DFT results

Cd4Mg2SeSTe4 (space group No. 5) by PBEsol0+SOC -> theoretical energy band gap 1.67 eV
ordered Cs$_{0.75}$Rb$_{1.25}$Te (space group Pm, no. 6) by r2SCAN+D3(BJ) -> mean high-frequency relative permittivity 3.691, static refractive index n(0) averaged over directions 1.921